## (La + Cl)-doped rutile TiO2 (16-f.u. cell, 1 Ti replaced with La, 1 O replaced with Cl), space group P1, lowest-energy configuration sampled, fully relaxed at zero pressure, a ≤ b in the parent rutile frame
LDA results
remark: the same calculation in r2SCAN+rVV10 missed its lab check; the rutile cell can't hold a distortion that may lower it; functionals disagree on whether it's polar; the cell is polar, so this may be a frozen ferroelectric's response; undoped rutile TiO2 comes out much too soft
soft-mode frequency (E ∥ a): 75 cm⁻¹
ω_soft (E ∥ b): 75 cm⁻¹
polar soft-mode frequency ωSM along c: 81 cm⁻¹
soft-mode fraction of the ionic dielectric constant along a: 0.16
fractional soft-mode contribution to ε_ion along b: 0.14
fraction of the c-axis ionic permittivity due to the soft mode: 0.27

## rock-salt MgO with 2 Y for Mg and 1 Mg vacancy in 16 formula units, lowest arrangement found, stress-free, space group C2, pseudocubic axes a ≤ b ≤ c
PBEsol results
remark: the same calculation in r2SCAN+rVV10 missed its lab check
soft-mode frequency (E ∥ a): 290 cm⁻¹
ω_soft (E ∥ b): 181 cm⁻¹
polar soft-mode frequency ωSM along c: 181 cm⁻¹
soft-mode fraction of the ionic dielectric constant along a: 0.12
fractional soft-mode contribution to ε_ion along b: 0.10
fraction of the c-axis ionic permittivity due to the soft mode: 0.10

## rutile-type TiO2 with 1 substitutional Pb on the Ti sublattice and 2 interstitial H per 16-formula-unit cell, space group P1, lowest-energy configuration sampled, fully relaxed at zero pressure, a ≤ b in the parent rutile frame
r2SCAN+rVV10 results
remark: this method missed its lab check; the rutile cell can't hold a distortion that may lower it; undoped rutile TiO2 comes out much too soft
soft-mode frequency (E ∥ a): 63 cm⁻¹
ω_soft (E ∥ b): 171 cm⁻¹
polar soft-mode frequency ωSM along c: 74 cm⁻¹
soft-mode fraction of the ionic dielectric constant along a: 0.21
fractional soft-mode contribution to ε_ion along b: 0.12
fraction of the c-axis ionic permittivity due to the soft mode: 0.27

## rutile cell of 16 TiO2 formula units in which 1 B and 1 Ta occupy Ti sites, space group P1, lowest-energy configuration sampled, fully relaxed at zero pressure, a ≤ b in the parent rutile frame
PBEsol results
remark: the same calculation in r2SCAN+rVV10 missed its lab check; the rutile cell can't hold a distortion that may lower it; the cell is polar, so this may be a frozen ferroelectric's response; undoped rutile TiO2 comes out much too soft
soft-mode frequency (E ∥ a): 60 cm⁻¹
ω_soft (E ∥ b): 60 cm⁻¹
polar soft-mode frequency ωSM along c: 65 cm⁻¹
soft-mode fraction of the ionic dielectric constant along a: 0.38
fractional soft-mode contribution to ε_ion along b: 0.31
fraction of the c-axis ionic permittivity due to the soft mode: 0.45

## 8-formula-unit SrTiO3 perovskite supercell with 4 Nd substituted for Sr and 4 Al for Ti, monoclinic Cc, single special quasirandom structure at zero stress, pseudocubic axes a ≤ b ≤ c
PBEsol results
remark: the same calculation in r2SCAN+rVV10 missed its lab check; omits the quantum motion that keeps real SrTiO3 non-polar
soft-mode frequency (E ∥ a): 156 cm⁻¹
ω_soft (E ∥ b): 142 cm⁻¹
polar soft-mode frequency ωSM along c: 142 cm⁻¹
soft-mode fraction of the ionic dielectric constant along a: 0.16
fractional soft-mode contribution to ε_ion along b: 0.29
fraction of the c-axis ionic permittivity due to the soft mode: 0.29

## 8-formula-unit CaTiO3 perovskite supercell with 3 Nd substituted for Ca and 3 Al for Ti, stress-free P1 structure, one SQS configuration, axes of the pseudocubic cell with a ≤ b ≤ c
PBEsol results
remark: the same calculation in r2SCAN+rVV10 missed its lab check; the perovskite cell's tilts and polarity may come from its cation order; the cell is polar, so this may be a frozen ferroelectric's response
soft-mode frequency (E ∥ a): 93 cm⁻¹
ω_soft (E ∥ b): 106 cm⁻¹
polar soft-mode frequency ωSM along c: 154 cm⁻¹
soft-mode fraction of the ionic dielectric constant along a: 0.11
fractional soft-mode contribution to ε_ion along b: 0.12
fraction of the c-axis ionic permittivity due to the soft mode: 0.10

## perovskite SrZrO3:Zn,Ta (1 Zn_Zr + 2 Ta_Zr per 8 f.u.), most favorable arrangement found, cell and ions relaxed, space group P-1, referred to pseudo-cubic axes a ≤ b ≤ c
r2SCAN+rVV10 results
remark: this method missed its lab check
soft-mode frequency (E ∥ a): 207 cm⁻¹
ω_soft (E ∥ b): 106 cm⁻¹
polar soft-mode frequency ωSM along c: 198 cm⁻¹
soft-mode fraction of the ionic dielectric constant along a: 0.12
fractional soft-mode contribution to ε_ion along b: 0.10
fraction of the c-axis ionic permittivity due to the soft mode: 0.11

## perovskite-phase BaTiO3 with 2 erbium substituted for titanium and 1 oxygen vacancy for every 8 formula units, most favorable arrangement found, cell and ions relaxed, space group P1, referred to pseudo-cubic axes a ≤ b ≤ c
PBEsol results
remark: the same calculation in r2SCAN+rVV10 missed its lab check
soft-mode frequency (E ∥ a): 160 cm⁻¹
ω_soft (E ∥ b): 160 cm⁻¹
polar soft-mode frequency ωSM along c: 158 cm⁻¹
soft-mode fraction of the ionic dielectric constant along a: 0.24
fractional soft-mode contribution to ε_ion along b: 0.22
fraction of the c-axis ionic permittivity due to the soft mode: 0.11

## anatase-phase TiO2 in which 1 Dy and 1 Ta replace Ti atoms in a cell of 16 formula units, stress-free P1 structure, lowest-energy arrangement identified, parent anatase axes, a ≤ b
r2SCAN+rVV10 results
remark: this method missed its lab check; the cell is polar, so this may be a frozen ferroelectric's response
soft-mode frequency (E ∥ a): 246 cm⁻¹
ω_soft (E ∥ b): 236 cm⁻¹
polar soft-mode frequency ωSM along c: 315 cm⁻¹
soft-mode fraction of the ionic dielectric constant along a: 0.43
fractional soft-mode contribution to ε_ion along b: 0.44
fraction of the c-axis ionic permittivity due to the soft mode: 0.18

## perovskite-phase BaZrO3 with 1 calcium substituted for zirconium and 1 oxygen vacancy for every 8 formula units, Pm-symmetry configuration, lowest in energy of those found, stress σ = 0, pseudocubic directions with c ≥ b ≥ a
PBEsol results
remark: the same calculation in r2SCAN+rVV10 missed its lab check; the cell is polar, so this may be a frozen ferroelectric's response
soft-mode frequency (E ∥ a): 95 cm⁻¹
ω_soft (E ∥ b): 108 cm⁻¹
polar soft-mode frequency ωSM along c: 131 cm⁻¹
soft-mode fraction of the ionic dielectric constant along a: 0.18
fractional soft-mode contribution to ε_ion along b: 0.12
fraction of the c-axis ionic permittivity due to the soft mode: 0.21

## Ce-substituted perovskite SrZrO3 (1 Ce on Zr sites per 8 formula units), unstressed P-1 structure, pseudo-cubic axes ordered a ≤ b ≤ c
r2SCAN+rVV10 results
remark: this method missed its lab check
soft-mode frequency (E ∥ a): 114 cm⁻¹
ω_soft (E ∥ b): 152 cm⁻¹
polar soft-mode frequency ωSM along c: 149 cm⁻¹
soft-mode fraction of the ionic dielectric constant along a: 0.13
fractional soft-mode contribution to ε_ion along b: 0.11
fraction of the c-axis ionic permittivity due to the soft mode: 0.15

## rocksalt MgO with 2 Hf_Mg and 2 V_Mg per 16 f.u., most favorable arrangement found, cell and ions relaxed, space group C2/m, referred to pseudo-cubic axes a ≤ b ≤ c
PBEsol results
remark: the same calculation in r2SCAN+rVV10 missed its lab check
soft-mode frequency (E ∥ a): 353 cm⁻¹
ω_soft (E ∥ b): 229 cm⁻¹
polar soft-mode frequency ωSM along c: 229 cm⁻¹
soft-mode fraction of the ionic dielectric constant along a: 0.12
fractional soft-mode contribution to ε_ion along b: 0.22
fraction of the c-axis ionic permittivity due to the soft mode: 0.22

## Ruddlesden-Popper Sr4Zr3O10, (001) film at +2% biaxial strain, space group P21/c, the ideal Ruddlesden-Popper cell's axes a ≤ b
PBEsol results
remark: the same calculation in r2SCAN+rVV10 missed its lab check; the Ruddlesden-Popper cell can't hold tilts that may lower it; r2SCAN+rVV10 missed a lab check of how strain shifts anatase's soft mode
soft-mode frequency (E ∥ a): 104 cm⁻¹
ω_soft (E ∥ b): 104 cm⁻¹
polar soft-mode frequency ωSM along c: 127 cm⁻¹
soft-mode fraction of the ionic dielectric constant along a: 0.37
fractional soft-mode contribution to ε_ion along b: 0.37
fraction of the c-axis ionic permittivity due to the soft mode: 0.13